Calculated properties

Compound; Symmetry; Theory; Result
Ca2CoPt3Ge4; No. 115; r2SCAN; states at Fermi level with spin-orbit coupling 0.41 per eV per atom
PtTe2Br; C2/m; r2SCAN+rVV10; states at Fermi level with spin-orbit coupling 0.41 per eV per atom
SrPtGaAl2; No. 107; r2SCAN; states at Fermi level with spin-orbit coupling 0.36 per eV per atom
Ra2MgRuO6; No. 225; r2SCAN; states at Fermi level with spin-orbit coupling 0.47 per eV per atom
LiPa9O20; P-1; r2SCAN; states at Fermi level with spin-orbit coupling 0.67 per eV per atom
MoPt12Al3; No. 123; r2SCAN; states at Fermi level with spin-orbit coupling 0.49 per eV per atom
Sc3Au4Si4; No. 71; r2SCAN; states at Fermi level with spin-orbit coupling 0.23 per eV per atom
Sc6GeTe3Se2; No. 12; r2SCAN; states at Fermi level with spin-orbit coupling 0.50 per eV per atom
V2WPt5; No. 55; r2SCAN; "states at Fermi level with spin-orbit coupling 0.86 per eV per atom; cohesive energy with spin-orbit coupling 5.77 eV/atom"
Hf3AuC; Pm-3m; r2SCAN; states at Fermi level with spin-orbit coupling 0.34 per eV per atom
Pd3Pt2Cu; No. 123; r2SCAN; states at Fermi level with spin-orbit coupling 1.33 per eV per atom
Ba2Pd2Bi; No. 15; r2SCAN+rVV10; states at Fermi level with spin-orbit coupling 0.50 per eV per atom
MgIr2B2; Fddd; r2SCAN; "states at Fermi level with spin-orbit coupling 0.09 per eV per atom; cohesive energy with spin-orbit coupling 5.85 eV/atom"
TiWTc; Cmcm; r2SCAN; states at Fermi level with spin-orbit coupling 0.41 per eV per atom
NaUZrSe4; No. 74; r2SCAN+rVV10; states at Fermi level with spin-orbit coupling 0.30 per eV per atom
HfFeAs; No. 62; r2SCAN; states at Fermi level with spin-orbit coupling 0.40 per eV per atom